DFT results

PtPdAl2 in P4/mmm | DFT-LDA | near-Fermi-level density of states (DOS, window half-width ≈ 0.4 eV): 0.335 states/eV per atom
Cd$_3$HgSSe$_3$ in #160 | DFT (PBEsol) | modulus of rigidity (Hill average): 15.44 GPa | Young's modulus (Voigt–Reuss–Hill average): 42.29 GPa | elastic tensor component C$_{11}$: 79.52 GPa | elastic tensor component C$_{12}$: 43.48 GPa | elastic tensor component C$_{13}$: 39.13 GPa | elastic tensor component C$_{33}$: 82.96 GPa
molybdenum silicide (MoSi) in #198, (001)-oriented surface, 7.3 Å slab | DFT (PBE) | E$_{surf}$: 2.18 J m-2
Cd$_2$SeTe(100) in #31, 8.9 Å slab | DFT-LDA | ionisation energy: 5.79 eV
GeSiO4 in P21/c, (001) surface, 9.4 Å film | PBE+D3(BJ) (remark: doubtful: it includes the strain energy of another functional's geometry) | E$_{surf}$: 2.12 J m-2
niobium boride (Nb$_3$B$_2$) in #127, Ta atom occupying a Nb lattice site (Ta$_\text{Nb}$) (6-fold site), substituted fraction x = 1/18 | DFT (PBEsol) | substitution energy: -0.01 eV
β-Si3N4 in P63/m, (0001) surface, 4.3 Å film | RPBE | electron affinity: 4.32 eV; vs experimental value: Si3N4 (amorphous): electron affinity = 2 eV
cubic BAs(110) in #216, 10.2 Å slab | PBE+D3(BJ) (remark: doubtful: it includes the strain energy of another functional's geometry) | E$_{surf}$: 1.92 J m-2
Ga$_5$P$_4$As in #44 | MACE-MPA-0 (machine-learned potential) | atomic volume: 21.4 Å³/atom
Sb$_4$S$_3$Te$_3$, neutral missing S atom (v$_\text{S}$) (3-fold site) in a sheet, 20-site supercell, all Δμ = 0 relative to the elemental phases | PET-MAD-S 1.6+D3(BJ) (machine-learned potential) | E$_f$: 1.33 eV
indium gallium phosphide (InGaP$_2$) in #156, (11-20)-oriented surface, 10.0 Å slab | DFT (PBEsol) | electron affinity: 3.96 eV
ZrO2, (001) film, about 8 Å thick, with Hf for the outermost Zr | HSE06@PBE | ionisation energy: 6.55 eV
stannite Cu2HgSiTe4 in I-42m | BLYP | calculated energy gap between occupied and unoccupied states: 0.049 eV
barium hafnium zirconium sulfide (Ba$_4$Hf$_3$ZrS$_{12}$) in #2 | r2SCAN meta-GGA | atomic volume: 24.7 Å³/atom
Li$_4$PH(001) in #88, 12.1 Å slab | WC | electron affinity: 2.05 eV
SnSi$_2$Ge$_3$ in #119 | r2SCAN meta-GGA | calculated energy band gap: 0.42 eV
indium aluminum gallium selenide (In$_9$AlGa$_2$Se$_{12}$) in #157 | PBE+D3(BJ) | atomic volume: 28.0 Å³/atom
tungsten molybdenum silicide (WMoSi$_4$) in #12, (110)-oriented surface, 8.9 Å slab | RPBE | WF: 4.81 eV
AuIn$_2$Sn$_2$ intermetallic in #12, (001)-oriented surface, 12.7 Å slab | DFT (PBE) (remark: doubtful) | near-Fermi-level density of states (DOS, window half-width ≈ 0.2 eV): 0.501 states/eV per atom
Mg$_7$SeTe$_6$ in #166, neutral missing Mg atom (v$_\text{Mg}$) (site 4 of 4), 42-atom simulation cell | RPBE | calculated maximum gap around the Fermi energy: 0.499 eV | calculated energy gap between occupied and unoccupied states: 0.000 eV
InSn intermetallic in #12, (010)-oriented surface, 6.8 Å slab | DFT (PBE) (remark: doubtful: it includes the strain energy of another functional's geometry) | E$_{surf}$: 0.29 J m-2
NaTl-type LiGa, neutral missing Ga atom (v$_\text{Ga}$), supercell of 32 atoms, under lithium-rich conditions | DFT-LDA (remark: doubtful: it includes the strain energy of another functional's geometry) | E$_f$: 0.01 eV
InAl$_2$PAs$_2$(100) in #119, 8.1 Å slab | DFT-LDA (remark: doubtful: it includes the strain energy of another functional's geometry) | E$_{surf}$: 0.84 J m-2
CuPt-ordered In$_2$AsSb(11-20), 4.5 Å slab | PBEsol+D3 | ionisation energy: 4.86 eV
antifluorite K$_2$S(111), 12.9 Å slab | CHGNet 0.3.0 (machine-learned potential) | E$_{surf}$: 0.10 J m-2
strontium copper oxide (SrCu$_2$O$_3$) in #65, (100)-oriented surface, 5.9 Å slab | DFT (PBEsol) | E$_{surf}$: 0.96 J m-2
RuAl intermetallic in #123, neutral Ru-on-Al antisite defect (Ru$_\text{Al}$), (001) biaxial strain ε = -2.4%, 32-atom cell, Al-rich limit | DFT (PBEsol) | E$_f$: 3.63 eV
TiSn3S7Se in Cm, In substituting for Sn (next to 6 S), 1 in 6 | SevenNet-l3i5 (machine-learned potential) | substitution energy: 0.17 eV
TiS in P63/mmc, (10-10) surface, 8.3 Å film | DFT-LDA | nearest-neighbor distance averaged over all atoms: 2.361 angstrom | film thickness (nucleus to nucleus): 7.368 angstrom | smallest interatomic separation: 2.306 angstrom
tin arsenide (Sn$_4$As$_3$) in #166, (10-11)-oriented surface, 10.7 Å slab | PET-OMat-S (machine-learned potential) | E$_{surf}$: 0.43 J m-2
yttrium scandium nitride (YScN$_2$) in #12 | DFT (PBEsol) | formation energy from the elements: -1.90 eV atom⁻¹
Sc$_2$In$_4$AlGaN$_8$ in #38 | r2SCAN meta-GGA (remark: doubtful: the cells may differ in a second way, such as a distortion that only some of them made, so their differences needn't come from the stated change) | calculated energy band gap: 1.04 eV